Simulation summary

[HISS] Li9Cs6S2Br13 (P1), far pair (remark: doubtful): computed widest gap near the Fermi level = 2.950 eV